Simulation summary

crystal & symmetry & case & functional & result \\
\hline
β-gallia & C2/m & manganese hopping between interstitial positions, +2 charge state, unpaired electrons: 5 & HSE & energy barrier for migration along [0 1 0] 0.72 eV \\
BN & P63/mmc & Li migration by the interstitial mechanism, hexagonal, charge +1 & r²SCAN & E_m in the (0 0 1) plane 0.48 eV \\